orthorhombic Al6NbTi5 (space group Immm) by DFT (r2SCAN) → length of lattice vector a 3.972 Å, unit-cell parameter b 8.165 Å, c-axis length 11.94 Å